DFT results

Q: What does v2-sregTM give for the (10-11) LaY4Al2 surface (space group No. 166) (slab thickness = 13.5 Å)?
A: The N(E) within ~0.2 eV of EF is 1.403 states/eV per atom.

Q: What does r2SCAN give for the (101) MoRh5Ga4 surface (space group No. 123) (slab thickness = 11.3 Å)?
A: The N(E) within ~0.2 eV of EF is 0.494 states/eV per atom.

Task: estimate the TASK result for the (110) RhPdZnGa surface (space group No. 99) (slab thickness = 6.4 Å).
Answer: N(E) within ~0.2 eV of EF 0.299 states/eV per atom

Task: estimate the PBEsol result for the (10-10) HfMoAs surface (space group No. 189) (slab thickness = 18.3 Å).
Answer: N(E) within ~0.2 eV of EF 0.535 states/eV per atom

Task: estimate the rMS-RPBEl result for V3Ni2 (space group No. 139).
Answer: N(E) within ~0.2 eV of EF 0.895 states/eV per atom

Q: What does HSE06 give for a (100) slab of Zr3Ga3Al (slab thickness of about 10 Å, indexed in the ordered cell, Al atoms nearest the surface replaced with Cd)?
A: The N(E) within ~0.2 eV of EF is 0.428 states/eV per atom.

Q: What does r2SCAN give for the (010) Hf3TiIn surface (space group No. 63) (slab thickness = 11.3 Å)?
A: The N(E) within ~0.2 eV of EF is 1.020 states/eV per atom.

Q: What does HSE06 give for the (010) surface of Ti2Ta4Nb (space group P-1) (12.2 Å film)?
A: The N(E) within ~0.2 eV of EF is 0.924 states/eV per atom.

Q: What does MVS give for CaPtAs (space group No. 187)?
A: The N(E) within ~0.2 eV of EF is 0.415 states/eV per atom and the mean Fermi velocity ⟨vF⟩ is 6.812 10⁵ m/s.

Task: estimate the LDA result for the (11-20) surface of Sc3Zr (space group P-6m2) (4.9 Å film).
Answer: N(E) within ~0.2 eV of EF 1.698 states/eV per atom

Task: estimate the WC result for the (100) Y2Zn2Al surface (space group No. 127) (slab thickness = 6.9 Å).
Answer: N(E) within ~0.2 eV of EF 0.948 states/eV per atom

Task: estimate the TM result for the (10-10) surface of Mg3PtPd2Ga3 (space group P-62m) (6.0 Å film) (remark: doubtful).
Answer: N(E) within ~0.2 eV of EF 0.317 states/eV per atom

Task: estimate the WC result for a (100) film of Co2Pd2Ni5 (about 10 Å thick (on the ordered crystal's own axes), with Fe for the outermost Co).
Answer: N(E) within ~0.2 eV of EF 1.093 states/eV per atom, spin polarization near the Fermi level -70.57 % and maximum site-projected spin moment 3.286 Bohr magnetons

Task: estimate the r²SCAN+SOC result for the (001) PdAg2 surface (space group No. 139) (slab thickness = 5.9 Å).
Answer: N(E) within ~0.2 eV of EF 0.329 states/eV per atom

Task: estimate the PBEsol result for HfTiCu (space group I4mm).
Answer: N(E) within ~0.2 eV of EF 0.606 states/eV per atom, mean Fermi velocity ⟨vF⟩ 3.379 10⁵ m/s, Voigt–Reuss–Hill shear modulus 59.30 GPa, Young's modulus E in the Hill approximation 154.9 GPa, single-crystal elastic constant C11 211.1 GPa and single-crystal elastic constant C12 80.13 GPa

Task: estimate the r2SCAN result for RuIr4 (space group No. 87).
Answer: N(E) within ~0.2 eV of EF 0.849 states/eV per atom